RbMgCuTe2 (space group I-4m2), +3% axial strain along [110] at fixed cross-section; DFT (PBEsol); mean electron effective mass 0.16 m_e
Sb8S9 (space group R-3m); r²SCAN+D3(BJ); volume 25 Å³/atom